First-principles data

Ni3Cu4 [C2/m], (100) surface, 10.8 Å film | PBEsol+DMFT | largest lasting moment of a d shell in the paramagnet 0.716 μB | largest instantaneous moment of a d shell 1.015 μB | mass enhancement of the quasiparticles 3.414
cubic Al₂CuCo [#225], (110) facet, thickness t = 8.2 Å | PBEsol+DMFT | largest lasting moment of a d shell in the paramagnet 0.286 μB | largest instantaneous moment of a d shell 1.361 μB | mass enhancement of the quasiparticles 1.393
CrWN2 [R3m], (11-20) surface, 7.1 Å film | PBEsol+DMFT (remark: not the ground state) | largest lasting moment of a d shell in the paramagnet 4.277 μB | largest instantaneous moment of a d shell 4.369 μB
tetragonal Pd₂Co₅Fe₇ [#123], substitutional Zn impurity at the Fe site (ZnFe) (site 3 of 4), with 14.3% zinc | PBEsol+DMFT | largest lasting moment of a d shell in the paramagnet 2.567 μB | largest instantaneous moment of a d shell 2.786 μB
MnRh3Ga2 [P-3m1], (11-20) surface, 6.3 Å film | PBEsol+DMFT | largest lasting moment of a d shell in the paramagnet 4.084 μB | largest instantaneous moment of a d shell 4.168 μB
orthorhombic Pt₂Ni₆Zr [#71] | PBEsol+DMFT | largest lasting moment of a d shell in the paramagnet 0.207 μB | largest instantaneous moment of a d shell 1.038 μB | mass enhancement of the quasiparticles 1.700
trigonal MoTi₂CrN₄ [#156], (11-20) facet, thickness t = 4.2 Å | PBEsol+DMFT | largest lasting moment of a d shell in the paramagnet 0.552 μB | largest instantaneous moment of a d shell 1.984 μB | mass enhancement of the quasiparticles 1.362
cubic CrNaK₂H₆ [#225] | PBEsol+DMFT | largest lasting moment of a d shell in the paramagnet 3.322 μB | largest instantaneous moment of a d shell 3.498 μB
Co5B2Si [Fmmm] | PBEsol+DMFT | largest lasting moment of a d shell in the paramagnet 0.393 μB | largest instantaneous moment of a d shell 1.460 μB
rhombohedral MoSr₄O₆ [#167] | PBEsol+DMFT | largest lasting moment of a d shell in the paramagnet 1.749 μB | largest instantaneous moment of a d shell 2.120 μB
tetragonal AlPt₂Co [#139], substitutional Ge impurity at the Al site (GeAl), 1-in-8 replacement | PBEsol+DMFT | largest lasting moment of a d shell in the paramagnet 1.553 μB | largest instantaneous moment of a d shell 1.839 μB
tetragonal RhIr₂Cr [#119], neutral Ir vacancy (VIr) (site 1 of 2), 32-atom supercell | PBEsol+DMFT | largest lasting moment of a d shell in the paramagnet 1.940 μB | largest instantaneous moment of a d shell 2.755 μB